First-principles data

Q: What does LAK on r2SCAN geometries give for a Ga atom (with a share of the trapped electrons; neighbours O at 1.90, 1.92 and 1.98 Å; nearest metal Ga at 2.54 Å; 2.54 Å from the defect) at interstitial H (charge -1; as a hydroxyl; nearest metals Ga at 2.4 Å, Ga at 2.5 Å, Ga at 2.5 Å, Ga at 2.7 Å and Ga at 2.8 Å) in a-InGaO (In:Ga = 1:5) (remark: such values missed their lab check; a learned potential made the glass; metals trap two of the electrons, and in HSE06 such forms are almost never as stable as charge +1)?
A: The ⁷¹Ga C_Q is 40.2 MHz and the electric field gradient asymmetry parameter is 0.42.

Q: What does HSE06 on r2SCAN+rVV10 geometries give for 2H-MoTe2 (space group P63/mmc) doped with 1.6×10²¹ cm⁻³ bromine occupying 6.25% of the tellurium sites (bulk layered, fixed cell of the undoped crystal (r2SCAN+rVV10), periodic neutral dopants, mirror-only m site, SOC excluded) (remark: not checked against measurements; another form is close in energy, and other methods may prefer it; the conduction band edge is ill-defined)?
A: The doping-induced energy shift of the lowest sublevel of the split minority-spin conduction band minimum is -0.009 eV, the spectral weight w of the lowest-lying sublevel of the minority-spin conduction-band edge is 34 %, the energy of the second-lowest minority-spin CBM-derived level relative to the undoped CBM is 0.131 eV and the minority-spin spectral weight of the second-lowest CBM sublevel is 47 %.

Task: estimate the PBE0-D3(BJ)/SMD//B3LYP-D4 result for the reaction in water in which HO2⁻ retains its O–O bond while cleaving the Si–O bond of a Si(OSiH3)(OH)2-OH cluster used to model SiO2 (with 3 extra explicit water molecules and 1 M etchant, via an associative route) (remark: this method missed its lab check).
Answer: Gibbs free energy barrier at 25 °C (largest rise from the reactants or any preceding minimum) 76.2 kJ/mol and log10(k_Eyring/s⁻¹) per bond at 25 °C with 1 mol/L etchant -0.6

Q: What does rev-vdW-DF2 give for the reaction SiH3Cl* → SiH2Cl* + H* on Co/Si-terminated CoSi(100) precovered with 8.5 Cl per nm² (1.17 nm² cell) (remark: this method missed its lab check on clean surfaces' barriers; the surface itself rearranges)?
A: The E_a,app (from the gas-phase reactant) is 0.58 eV.

Q: What does r2SCAN+rVV10 give for supported Nb_6 on the bare CoSi2(111) surface terminated by the Si-Co-Si trilayer (most stable cluster geometry obtained, surface reaction not included) (remark: this method missed its lab check; a larger cell may hold a lower, longer shape; rests on an intact structure that is metastable against reacting with the surface)?
A: The E_detach (one atom to an isolated adatom) is -1.00 eV, the reaction energy for dissociation into adsorbed fragments of 4 and 2 atoms is 0.07 eV and the reaction energy for dissociation into adsorbed fragments of 3 and 3 atoms is -1.29 eV.

Q: What does r2SCAN give for Ru migration by the interstitial mechanism in TiSi (Pnma) (axes b < c < a)?
A: The ruthenium Bader net charge in the minimum-energy state is -1.49 e, the m_Ru, lowest-energy state is 0 μB, the relaxation volume Ω_rel of the lowest-energy state is 22.8 Å³, the shortest Ru–Si interatomic distance in the most stable configuration is 2.32 Å and the shortest Ru–Ti interatomic distance in the most stable configuration is 2.35 Å.

Task: estimate the r2SCAN result for an In atom (bonded to 5 O; 3.43 Å from the defect) at an O vacancy holding two H (charge +2; as one H on metal and a hydroxyl; the missing O was bonded to 2 In and 1 Ga; nearest metals Ga at 1.8 Å, In at 2.0 Å, In at 2.3 Å, In at 3.2 Å and In at 3.5 Å) in amorphous oxide with a metal composition of In:Ga:Zn = 10:1:1 (remark: such values missed their lab check, which had only other elements; a learned potential made the glass).
Answer: ¹¹⁵In quadrupole coupling C_Q (eQV_zz/h) -141 MHz and electric field gradient asymmetry parameter 0.66

Task: estimate the HSE06 on r2SCAN geometries result for an In atom (with a share of the trapped electrons; neighbours O at 2.14, 2.20 and 2.27 Å; nearest metal In at 2.84 Å; 3.62 Å from the defect) at interstitial H (charge -1; as a hydroxyl; nearest metals Zn at 2.5 Å, In at 2.7 Å, In at 2.8 Å, In at 3.0 Å and Zn at 3.1 Å) in amorphous oxide with a metal composition of In:Ga:Zn = 2:1:2 (remark: such values missed their lab check, which had only other elements; a learned potential made the glass; metals trap two of the electrons, and in HSE06 such forms are almost never as stable as charge +1; includes a lasting rearrangement of the glass).
Answer: ¹¹⁵In quadrupole coupling C_Q (eQV_zz/h) -326 MHz and electric field gradient asymmetry parameter 0.65

Q: What does HSE06 give for a Si dangling bond (backed by two Si and one Ge) with added H near the interface of nitrided SiO2 on Si0.75Ge0.25(110) strained to Si (depth in Si0.75Ge0.25 = 1.0 Å, relative to interface 2) (remark: one site in one model; a lower structure may be missing; this method missed its lab check)?
A: The ΔE_rxn for passivation at E_F = (E_C + E_V)/2 of Si0.75Ge0.25 (molecular H2 reservoir, negative = exothermic) is -1.16 eV.

Q: What does PBEsol on HSE06 geometries give for V_Ga-Se_As in GaAs (charge -1, spin 1/2, about Cs symmetry, nucleus: Ga with 4 As at 2.43 to 2.47 Å, 2.43 Å from the atom with the most spin, mean of 2 alike) (remark: probably depends on the cell's size)?
A: The Voronoi atomic spin population ρ is 0.009 electrons.

Task: estimate the r2SCAN result for an O atom (bonded to 1 Ga and 2 Zn; 3.04 Å from the defect) at an O vacancy (charge 0; the missing O was bonded to 1 In and 2 Ga; nearest metals In at 1.2 Å, Ga at 1.6 Å, Ga at 3.2 Å, Ga at 3.3 Å and Ga at 3.4 Å) in amorphous oxide with a metal composition of In:Ga:Zn = 1:4:1 (remark: not checked against measurements; a learned potential made the glass; includes a lasting rearrangement of the glass; with the core hole its sign may differ).
Answer: O 1s binding energy shift in the initial-state approximation, relative to the O mean in the pristine film -0.56 eV and initial-state O 1s core-level shift (CLS) from the same atom's binding energy in the pristine structure 0.11 eV

Task: estimate the rev-vdW-DF2 on r2SCAN+rVV10 geometries result for one NH3 molecule in a-SiO_x with x = 1.5 (simulation cell: Si44O66) (at one cell's bottleneck, in a ring of 8 Si and 7 O atoms, centred 1.72 Å from the nearest atom of the undisturbed glass, closest contact H to O 1.90 Å) (remark: not checked against measurements; the glass is a bond-switching model; for the intact gas, which may also react with the glass).
Answer: permeation barrier (highest point on the lowest-barrier path through the glass, relative to the free gas) 0.58 eV and energy barrier for diffusion along the easiest path through the glass (highest point minus lowest-energy site) 1.19 eV